Computed values

Q: What does r2SCAN+U give for monoclinic Fe<sub>4</sub>MnO<sub>8</sub> in No. 12?
A: The volume is 10.8 Å³/atom.

Q: What does r2SCAN meta-GGA give for rhombohedral Ti<sub>2</sub>Sc<sub>3</sub>C<sub>5</sub> in No. 166 (treated as non-magnetic)?
A: The volume is 11.8 Å³/atom.

Q: What does PBE+D3 give for monoclinic niobium tetrabromide (NbBr<sub>4</sub>) in No. 12?
A: The magnetic moment per atom is 0.00 μ_B/atom.

Task: estimate the r2SCAN+U result for monoclinic CrMn<sub>3</sub>Li<sub>2</sub>O<sub>8</sub> in No. 12.
Answer: volume 10.0 Å³/atom

Q: What does r2SCAN meta-GGA give for tetragonal Zn<sub>2</sub>Li<sub>10</sub>O<sub>7</sub> in No. 119?
A: The magnetic moment per atom is 0.00 μ_B/atom.

Q: What does r2SCAN+rVV10 give for orthorhombic SnCu<sub>2</sub>Tl<sub>2</sub>Se<sub>4</sub> in No. 68 (treated as non-magnetic)?
A: The volume is 24.8 Å³/atom.

Q: What does r2SCAN+U+rVV10 give for tetragonal iron tetrafluoride (FeF<sub>4</sub>) in No. 136?
A: The E<sub>form</sub> is -2.04 eV per atom.

In experiments on BaO2 (tetragonal, I4/mmm), the density is 5.43 g/cm³.
Task: estimate the r2SCAN meta-GGA result for BaO2 in P63/mmc.
Answer: mass density 4.74 g/cm3, energy relative to the most stable decomposition products 65 meV atom⁻¹ and energy of cohesion 4.57 eV per atom

Task: estimate the GGA-PBE result for orthorhombic CrCe<sub>2</sub>N<sub>3</sub> in No. 71.
Answer: B<sub>0</sub> 174 GPa

Q: What does r2SCAN meta-GGA give for InBF4 in F-43m?
A: The computed E<sub>gap</sub> is 4.77 eV.

Q: What does r2SCAN meta-GGA give for monoclinic Cu<sub>2</sub>PO<sub>4</sub> in No. 15?
A: The volume is 11.7 Å³/atom.

Q: What does r2SCAN+rVV10 give for PtPS in C2/c?
A: The negative of the reaction energy for O<sub>2</sub> uptake is 5.41 eV per molecule and the first-step O<sub>2</sub> uptake by mass is 15.5 %.

Q: What does r2SCAN+rVV10 give for monoclinic HgNaRbCl<sub>4</sub> in No. 4?
A: The magnetic moment per atom is 0.00 μ_B/atom.

Task: estimate the GGA-PBE result for BaZn in Cmcm.
Answer: volume 35.5 Å³/atom

Q: What does HSEsol give for Tl2TeCl6 in Fm-3m?
A: The computed E<sub>gap</sub> is 3.13 eV.

Q: What does r2SCAN meta-GGA give for hexagonal InNiLu in No. 189?
A: The magnetic moment per atom is 0.00 μ_B/atom.

Q: What does GGA-PBE give for Th3P4-type U<sub>3</sub>As<sub>4</sub>?
A: The mass density is 10.97 g/cm3, the energy relative to the most stable decomposition products is -64 meV atom⁻¹, the energy of cohesion is 5.15 eV per atom and the N(E<sub>F</sub>) is 1.30 per eV per atom.

Q: What does r2SCAN meta-GGA give for TlGaO2 in Cmce?
A: The E<sub>form</sub> is -1.50 eV per atom.

Q: What does GGA-PBE give for Np3Zr3Ru4Hg2 in P4/mmm?
A: The volume is 20.2 Å³/atom.

Q: What does r2SCAN+rVV10 give for orthorhombic dichlorodifluoromethane (CCl<sub>2</sub>F<sub>2</sub>) in No. 43?
A: The mass density is 2.14 g/cm3, the energy relative to the most stable decomposition products is 29 meV atom⁻¹ and the energy of cohesion is 3.57 eV per atom.

Task: estimate the r2SCAN+U result for tetragonal VAlMgO<sub>4</sub> in No. 76.
Answer: computed minimum direct band gap 1.68 eV

Q: What does r2SCAN meta-GGA give for orthorhombic Pt<sub>5</sub>Hf<sub>2</sub>Sc<sub>2</sub>U in No. 63?
A: The magnetic moment per atom is 0.00 μ_B/atom.

Experimentally, CaH2 (Pnma) has a formation enthalpy of -45.1 kcal/mol (orthorhombic, C29 type).
Q: What does r2SCAN+rVV10 give for cotunnite-type calcium hydride?
A: The E<sub>form</sub> is -0.70 eV per atom.

Q: What does r2SCAN meta-GGA give for rhombohedral RhH<sub>3</sub> in No. 167 (treated as non-magnetic)?
A: The E<sub>form</sub> is 0.10 eV per atom.